Within r2SCAN+rVV10, triclinic NaCrF3 is found to have a heat of formation of -2.83 eV atom⁻¹.
Within r2SCAN, CsFeNiAs2 (Pmma, orthorhombic) is found to have a density of 5.59 g/cc, a formation energy ΔEcp relative to the most competing phases of -3 meV atom⁻¹, a cohesion energy of 3.58 eV atom⁻¹ and a DOS(EF) of 0.29 per eV per atom.
Within r2SCAN, Sc3OsAl3Si2 (P-62m, hexagonal) is found to have a shear modulus of 87 GPa and a modulus of elasticity in tension of 210 GPa.
Within r2SCAN, NaAlSiO4 (I-4, tetragonal) is found to have a heat of formation of -2.97 eV atom⁻¹. When NaAlSiO4 (nepheline, P63) is measured, the formation enthalpy is -2090.4 kJ/mol (298 K).
Within r2SCAN+rVV10, Sn2(BF4)F3 (Cc, monoclinic) is found to have a heat of formation of -2.71 eV atom⁻¹.
Within r2SCAN, tetragonal Nb5Ge3 is found to have a heat of formation of -0.54 eV atom⁻¹.
Within r2SCAN+U+rVV10, NiCrF6 (R-3, rhombohedral) is found to have an average volume per atom of 11.2 Å^3/atom.
Within PBE, YMnGa (P-62m, hexagonal) is found to have a heat of formation of -0.31 eV atom⁻¹.
CsLiCd3S4 (R3m, rhombohedral) was studied in HSE06, where its heat of formation equals -0.96 eV atom⁻¹.
Within r2SCAN+rVV10, Ca2MgF6 (Immm) is found to have a net magnetic moment μ of 0.00 Bohr magnetons per atom.
Within r2SCAN+rVV10, CaSi2P2F2 (P3m1, trigonal) is found to have a B0 of 48 GPa.
Cs2SrCaBr6 (C2/m, monoclinic) was studied in optB86b-vdW, where its average volume per atom equals 38.1 Å^3/atom.
Within r2SCAN+rVV10, beta-NaFeO2-type LiGaSe2 (gap: HSE06, wavelength: 589, thickness: 500) is found to have a calculated Kane energy at the minimum direct band gap of 3.27 eV.
Within r2SCAN, Zr2Ti2Al3 (P6/mmm, hexagonal) (nonmagnetic calculation) is found to have a density of 4.70 g/cc, a cohesion energy of 4.88 eV atom⁻¹ and a DOS(EF) of 0.479 per eV per atom.
Within an optimally tuned hybrid (PBE-based), half-Heusler LiCdP (F-43m) is found to have a tuned amount of Fock exchange in the short range of 20.4 % and a spatial spread of the Wannier orbital on which the hybrid functional is tuned of 3.95 Å².
Hg3O(SO4) (Cm, monoclinic) was studied in r2SCAN, where its heat of formation equals -0.85 eV atom⁻¹.